Simulation summary

r2SCAN+rVV10//rev-vdW-DF2 predicts that Ru(PF<sub>2</sub>)<sub>2</sub>(PF<sub>3</sub>) adsorbed on the Ru (0001) facet (remark: the same calculation in rev-vdW-DF2 missed its lab check; a ligand is bound by another atom than usual) has a formation energy w.r.t. Ru(s) + HF(g) + PH<sub>3</sub>(g) + H<sub>2</sub>(g) of -8.79 eV.